hydroxylated m-HfO₂(1̄11) slab with 2.3 singly coordinated and 2.3 bridge-bonded OH groups per nm² of surface, Si atom (bonded to 3 H and N, and to O of the surface) of intact adsorbed SiH3(NiPr2), coverage 0.76 per nm² by r2SCAN+rVV10 → shortest bond length Si-H 1.47 Å, longest bond length Si-H 1.71 Å, bond length Si-N 1.76 Å, bond length Si-O (to the surface) 1.72 Å, height above the adsorbate-free surface's top heavy atom 0.5 Å